crystal  space group  theory  ΔEf [eV atom⁻¹]
SnTaSe₂  P6̄m2  r²SCAN+rVV10  -0.70